compound  space group  functional  cohesive energy by AFQMC [eV per atom]  share of the cohesive energy that comes from correlation [%]  observed
BeAl2SiN4  I-42m  AFQMC on cohesion (with the RPA's size correction)  5.82  33.8  -
K2AuP  Cmcm  AFQMC on cohesion (with the RPA's size correction)  2.72  54.5  -
Cs2HgSnSe4  I-42m  AFQMC on cohesion (with the RPA's size correction)  2.865  46  -
CaSn(BO3)2  R-3  AFQMC on cohesion (with the RPA's size correction)  6.049  31  -
cadmium silicon diphosphide  I-42d  AFQMC on cohesion (with the RPA's size correction)  3.50  48.8  -
dipotassium disulfide  P-62m  AFQMC on cohesion (with the RPA's size correction)  3.063  40  -
orthorhombic potassium sulfocyanide  -  AFQMC on cohesion (with the RPA's size correction)  4.596  39  -
GaAl2N3  Cmc2_1  AFQMC on cohesion (with the RPA's size correction)  5.43  37  -
Sr3CaO4  Pm-3m  AFQMC on cohesion (with the RPA's size correction)  5.266  36  -
CaGeF6  R-3  AFQMC on cohesion (with the RPA's size correction)  4.629  27  -
Ba2SrTeO6  R-3  AFQMC on cohesion (with the RPA's size correction)  5.03  43.4  -
BaZnPF  P4/nmm  AFQMC on cohesion (with the RPA's size correction)  3.94  35  -
MgHgSi2As4  I-4  AFQMC on cohesion (with the RPA's size correction)  3.151  52  -
CsK2Au3Sb2  R-3m  AFQMC on cohesion (with the RPA's size correction)  2.837  57  -
BeGeP2  I-42d  AFQMC on cohesion (with the RPA's size correction)  4.01  43  -
GaAl3N4  Pm  AFQMC on cohesion (with the RPA's size correction)  5.54  36.5  -
Ge3P4  P-43m  AFQMC on cohesion (with the RPA's size correction)  3.68  57.4  -
RbSbS3  P21  AFQMC on cohesion (with the RPA's size correction)  3.161  53  -
CuMg2GaS4  I-42m  AFQMC on cohesion (with the RPA's size correction)  3.927  35  -
MgO  Fm-3m  AFQMC on cohesion (with the RPA's size correction)  5.18  30  cohesive energy 998.57 kJ/mol (standard enthalpy of atomisation at 298 K)
ilmenite-type zinc metagermanate  R-3  AFQMC on cohesion (with the RPA's size correction)  4.55  43  -
Rb2GeTeO6  R3  AFQMC on cohesion (with the RPA's size correction)  4.066  53  -
LiCaAlN2  P2_1/c  AFQMC on cohesion (with the RPA's size correction)  4.561  41  -
ScAl(BO3)2  R-3  AFQMC on cohesion (with the RPA's size correction)  6.778  28  -
NaTl2InF6  Fm-3m  AFQMC on cohesion (with the RPA's size correction)  3.863  34  -
defect chalcopyrite mercury selenogallate  I-4  AFQMC on cohesion (with the RPA's size correction)  3.02  47  -
SrH(OH)  P2_1/m  AFQMC on cohesion (with the RPA's size correction)  3.75  29  -
CaBeO2  I-42d  AFQMC on cohesion (with the RPA's size correction)  5.651  29  -
CaAl2As2O7  R32  AFQMC on cohesion (with the RPA's size correction)  5.392  37  -
MgHgTe2  R3m  AFQMC on cohesion (with the RPA's size correction)  2.37  45.8  -
LiBaP  P6_3/mmc  AFQMC on cohesion (with the RPA's size correction)  3.44  40.1  -
K2CuP  Cmcm  AFQMC on cohesion (with the RPA's size correction)  2.62  57.3  -